[r²SCAN with HSE06 band edges] HfZrO4 (space group P21), Ag on Zr's site, an ordered alloy (remark: less sure for a partly filled d or f shell; the host's gap may be too narrow): (0/+) CTL above the VBM = 0.97 eV, (0/+) CTL below the CBM = 4.73 eV, (-/0) CTL above the VBM = 1.32 eV, (-/0) CTL below the CBM = 4.39 eV, (2-/-) CTL above the VBM = 1.98 eV, (2-/-) CTL below the CBM = 3.72 eV
[r2SCAN] bixbyite diindium trioxide, bromine substituting for oxygen (BrO), net spin 1 μB at charge +2 and 0 μB at charge +1 (remark: one charge would lose its carrier to a band; the host itself traps this carrier about as well; this method missed its lab check): (+/2+) CTL above the VBM = -0.23 eV, (+/2+) CTL below the CBM = 1.90 eV
[r2SCAN] interstitial O in amorphous InGaZnO4 (cooled at 270 K/ps), at a site where it rests at charge 0 as a peroxide ion, with O bonded to Ga at 2.05 Å, and O bonded to Zn at 1.98 Å, In at 2.28 Å, In at 2.29 Å (remark: a learned potential made the glass; not checked against measurements, and a related check on crystals missed; one site in one model): (2-/0) CTL above the VBM = 0.39 eV
[DD-RSH-CAM] silicon carbodiimide nitride (space group Aea2), copper at an interstitial site (Cuᵢ) (remark: a lower state may be missing; less sure for a partly filled d or f shell; a charge may not be stable; an unsure finite-size correction; the carriers may be the host's own; this method missed its lab check): (5-/3-) CTL above the VBM = 7.44 eV, (5-/3-) CTL below the CBM = 0.02 eV
[PBEsol on r²SCAN geometries] single Ti atom inserted into an organosilicate glass network (SiCOH) with a 2:3 ratio of methyl groups to Si atoms, mean over cells' lowest sites (remark: not checked against measurements; the glass is a bond-switching model): (+/2+) CTL above the VBM = 2.01 eV
[HSE06] alpha-Al2O3 (space group R-3c), Si on Al's site, net spin 0 μB at charge -1 and 1 μB at charge -2 (remark: it has rearranged away from the named sites): (2-/-) CTL above the VBM = 7.74 eV, (2-/-) CTL below the CBM = 0.38 eV
[r²SCAN+rVV10 with spin–orbit coupling] complex of two neighboring C_Se defects, one in each Se plane, in free-standing single-layer 2H-WSe₂ (remark: such values missed their lab check): (-/0) CTL above the VBM = 0.49 eV, (-/0) CTL below the CBM = 0.92 eV, (0/-1) charge transition level relative to the vacuum level = -4.60 eV, (2-/-) CTL above the VBM = 1.46 eV, (2-/-) CTL below the CBM = -0.05 eV, (-1/-2) charge transition level relative to the vacuum level = -3.63 eV
[HSE06] 4H-SiC (space group P63mc), S on C's site next to interstitial N, in its lowest form at each charge (remark: not checked against measurements): (-/+) CTL above the VBM = 2.88 eV, d(ET − EV)/dp, +1/-1 level = 5 meV/GPa, pressure coefficient of the (+1/-1) transition level relative to the conduction band, as depth below the CBM = -3 meV/GPa
[HSE06] ferroelectric orthorhombic hafnium(IV) oxide, lanthanum substituting for hafnium next to nitrogen substituting for oxygen (LaHf–NO), in its lowest form at each charge (remark: not checked against measurements): (+/2+) CTL above the VBM = 1.83 eV, d(ET − EV)/dp, +2/+1 level = 1 meV/GPa, pressure coefficient of the (+2/+1) transition level relative to the conduction band, as depth below the CBM = 8 meV/GPa
[HSE06] ordered GeSe₀.₂₅S₀.₇₅ (space group P1̄), boron at an interstitial site (Bᵢ), an ordered alloy (remark: a lower state may be missing; this method missed its lab check): (+/3+) CTL above the VBM = 0.42 eV, (+/3+) CTL below the CBM = 1.22 eV, (3-/2-) CTL above the VBM = 1.13 eV, (3-/2-) CTL below the CBM = 0.50 eV
[HSE06] trigonal yttrium oxide fluoride, chromium at an interstitial site (Crᵢ) (remark: a lower state may be missing; less sure for a partly filled d or f shell; a charge may not be stable; the carriers may be the host's own; the host's gap may be too narrow; this method missed its lab check): (-/0) CTL above the VBM = 6.25 eV, (-/0) CTL below the CBM = 0.39 eV, (2-/-) CTL above the VBM = 6.29 eV, (2-/-) CTL below the CBM = 0.35 eV
[DD-RSH-CAM] antimonselite (diantimony triselenide), lead substituting for antimony (PbSb), on the 4c site with 6 Se neighbours at a mean 2.95 Å (remark: spin-orbit coupling matters here, and is left out; this method missed its lab check): (-/+) CTL above the VBM = 0.28 eV, (-/+) CTL below the CBM = 1.10 eV
[DD-r²SCAN] alpha-quartz SiO2 (space group P3221), Al on Si's site next to a vacancy of O, net spin 1 μB at charge 0 and 0 μB at charge -1 (remark: one charge is never the lowest (negative U)): (-/0) CTL above the VBM = 5.45 eV, (-/0) CTL below the CBM = 5.13 eV
[HSE06] rutile titanium(IV) oxide (space group P4₂/mnm), osmium substituting for titanium (OsTi), net spin 3 μB at charge +1 and 2 μB at charge 0 (remark: depends on the cell's size): (0/+) CTL above the VBM = 2.33 eV, (0/+) CTL below the CBM = 1.09 eV
[DD-r²SCAN] tetragonal strontium titanium trioxide, copper substituting for titanium (CuTi), net spin 1 μB at charge 0 and 2 μB at charge -1, in a metastable form at charge 0 (remark: may be a broken-symmetry spin state; depends on the cell's size; the host itself traps this carrier about as well; may include a distortion of the host itself): (-/0) CTL above the VBM = 0.41 eV, (-/0) CTL below the CBM = 3.34 eV
[r²SCAN with HSE06 band edges] ZrSiO4 (space group I41/amd), interstitial B (remark: a lower state may be missing; the host's gap may be too narrow): (-/+) CTL above the VBM = 5.03 eV, (-/+) CTL below the CBM = 1.42 eV
[DD-r²SCAN] w-aluminium nitride, arsenic substituting for aluminum (AsAl), net spin 1 μB at charge +1 and 0 μB at charge 0 (remark: one charge is never the lowest (negative U)): (0/+) CTL above the VBM = 3.46 eV, (0/+) CTL below the CBM = 3.19 eV
[DD-r²SCAN] hexagonal lanthanum sesquioxide (space group P3̄m1), germanium substituting for lanthanum (GeLa), net spin 0 μB at charge +1 and 1 μB at charge 0 (remark: one charge is never the lowest (negative U)): (0/+) CTL above the VBM = 4.53 eV, (0/+) CTL below the CBM = 1.51 eV
[DD-RSH-CAM] 2H-moly disulfide, carbon substituting for molybdenum (CMo) (remark: a charge may not be stable): (2-/-) CTL above the VBM = 1.14 eV, (2-/-) CTL below the CBM = 0.23 eV
[HSE06] Ga3AlP4 (space group P-43m), Ge on P's site, an ordered alloy (remark: not checked against measurements): (0/+) CTL above the VBM = 0.16 eV, (0/+) CTL below the CBM = 2.12 eV, (-/0) CTL above the VBM = 0.48 eV, (-/0) CTL below the CBM = 1.81 eV
[DD-r²SCAN] wurtzite gallium mononitride, sulfur substituting for nitrogen next to hydrogen at an interstitial site (S_N–Hᵢ), in its lowest form at each charge (remark: the pair may not be bound; not checked against measurements): (0/2+) CTL above the VBM = 2.38 eV, d(ET − EV)/dp, +2/0 level = -3 meV/GPa, pressure coefficient of the (+2/0) transition level relative to the conduction band, as depth below the CBM = 41 meV/GPa
[DD-RSH-CAM] tetragonal perovskite barium metatitanate, gadolinium substituting for barium (GdBa) (remark: the perfect host is probably unstable at 0 K; this method missed its lab check; 4f levels left out): (0/+) CTL above the VBM = 3.67 eV, (0/+) CTL below the CBM = 0.65 eV